We ran N12 on Ba2AuP (R3m) and found that its elastic stiffness c33 is 42.24 GPa, its elastic stiffness c44 is 13.80 GPa, its polycrystalline Poisson's ratio ν (Hill average) is 0.284, its polycrystalline longitudinal sound velocity is 2.729 km s⁻¹, its aggregate shear-wave velocity V_S is 1.499 km s⁻¹ and its Debye temperature derived from elastic moduli is 150.8 K.

When Pt3Cu2 (R-3m) is calculated with r²SCAN, the elastic stiffness c33 is 323.0 GPa, the elastic stiffness c44 is 41.22 GPa, the polycrystalline Poisson's ratio ν (Hill average) is 0.358, the polycrystalline longitudinal sound velocity is 4.354 km s⁻¹, the aggregate shear-wave velocity V_S is 2.046 km s⁻¹ and the Debye temperature derived from elastic moduli is 284.6 K.

When CdIn2O4 (P-42m) is calculated with GGA-PBEsol, the elastic stiffness c33 is 79.86 GPa, the elastic stiffness c44 is 28.64 GPa and the polycrystalline Poisson's ratio ν (Hill average) is 0.375.

We ran GGA-PBEsol on Zn2InBi2 (I4/mmm) and found that its elastic stiffness c33 is 53.83 GPa, its elastic stiffness c44 is 20.10 GPa, its polycrystalline Poisson's ratio ν (Hill average) is 0.374, its polycrystalline longitudinal sound velocity is 2.489 km s⁻¹, its aggregate shear-wave velocity V_S is 1.117 km s⁻¹ and its Debye temperature derived from elastic moduli is 128.0 K.

When RbLuTe2 (P6_3/mmc) is calculated with HSE, the elastic stiffness c33 is 53.03 GPa, the elastic stiffness c44 is 17.60 GPa, the polycrystalline Poisson's ratio ν (Hill average) is 0.247, the polycrystalline longitudinal sound velocity is 3.019 km s⁻¹, the aggregate shear-wave velocity V_S is 1.751 km s⁻¹ and the Debye temperature derived from elastic moduli is 174.5 K.

We ran r²SCAN on VMoPt8 (P4/m) and found that its elastic stiffness c33 is 387.9 GPa, its elastic stiffness c44 is 137.7 GPa, its polycrystalline Poisson's ratio ν (Hill average) is 0.330, its polycrystalline longitudinal sound velocity is 4.706 km s⁻¹, its aggregate shear-wave velocity V_S is 2.371 km s⁻¹ and its Debye temperature derived from elastic moduli is 321.1 K.

We ran GGA-PBEsol on Pt2Al (P6_3/mmc) and found that its elastic stiffness c33 is 350.8 GPa, its elastic stiffness c44 is 47.15 GPa, its polycrystalline Poisson's ratio ν (Hill average) is 0.394, its polycrystalline longitudinal sound velocity is 4.324 km s⁻¹, its aggregate shear-wave velocity V_S is 1.807 km s⁻¹ and its Debye temperature derived from elastic moduli is 249.0 K.

We ran HSE on Ti5Ru4Al (P4/mmm) and found that its elastic stiffness c33 is 243.3 GPa, its elastic stiffness c44 is 110.7 GPa, its polycrystalline Poisson's ratio ν (Hill average) is 0.280, its polycrystalline longitudinal sound velocity is 6.689 km s⁻¹, its aggregate shear-wave velocity V_S is 3.699 km s⁻¹ and its Debye temperature derived from elastic moduli is 502.8 K.

When KLiZnS2 (I-4m2) (on the lattice of RbLiZnS2) is calculated with GGA-PBEsol, the elastic stiffness c33 is 44.85 GPa, the elastic stiffness c44 is 5.48 GPa and the polycrystalline Poisson's ratio ν (Hill average) is 0.275.

When Y2As (P4/nmm) is calculated with r²SCAN, the elastic stiffness c33 is 178.6 GPa, the elastic stiffness c44 is 47.52 GPa, the polycrystalline Poisson's ratio ν (Hill average) is 0.222, the polycrystalline longitudinal sound velocity is 4.963 km s⁻¹, the aggregate shear-wave velocity V_S is 2.968 km s⁻¹ and the Debye temperature derived from elastic moduli is 335.5 K.

We ran r²SCAN on beta1-K2ThF6 and found that its elastic stiffness c33 is 135.6 GPa, its elastic stiffness c44 is 17.58 GPa, its polycrystalline Poisson's ratio ν (Hill average) is 0.308, its polycrystalline longitudinal sound velocity is 3.997 km s⁻¹, its aggregate shear-wave velocity V_S is 2.106 km s⁻¹ and its Debye temperature derived from elastic moduli is 279.3 K.

When CaPt3B (P4mm) is calculated with GGA-PBEsol, the elastic stiffness c33 is 240.6 GPa, the elastic stiffness c44 is 16.17 GPa, the polycrystalline Poisson's ratio ν (Hill average) is 0.399, the polycrystalline longitudinal sound velocity is 4.095 km s⁻¹, the aggregate shear-wave velocity V_S is 1.681 km s⁻¹ and the Debye temperature derived from elastic moduli is 227.6 K.

When SrNiSn2Ge (I4mm) is calculated with HISS, the elastic stiffness c33 is 122.8 GPa, the elastic stiffness c44 is 40.92 GPa, the polycrystalline Poisson's ratio ν (Hill average) is 0.267, the polycrystalline longitudinal sound velocity is 4.299 km s⁻¹, the aggregate shear-wave velocity V_S is 2.422 km s⁻¹ and the Debye temperature derived from elastic moduli is 285.7 K.

We ran GGA-PBEsol on ordered Sn0.5Ge0.5O2 (I-4) and found that its elastic stiffness c33 is 23.21 GPa, its elastic stiffness c44 is 8.67 GPa, its polycrystalline longitudinal sound velocity is 2.865 km s⁻¹, its aggregate shear-wave velocity V_S is 1.554 km s⁻¹ and its Debye temperature derived from elastic moduli is 194.6 K.

We ran GGA-PBEsol on Ba4Ge (I4/m) and found that its elastic stiffness c33 is 41.91 GPa, its elastic stiffness c44 is 9.82 GPa and its polycrystalline Poisson's ratio ν (Hill average) is 0.252.

We ran r²SCAN on Ru2Co2Ag (I4mm) (remark: doubtful) and found that its elastic stiffness c33 is 217.6 GPa, its elastic stiffness c44 is 112.6 GPa, its polycrystalline Poisson's ratio ν (Hill average) is 0.237, its polycrystalline longitudinal sound velocity is 3.992 km s⁻¹, its aggregate shear-wave velocity V_S is 2.344 km s⁻¹ and its Debye temperature derived from elastic moduli is 326.2 K.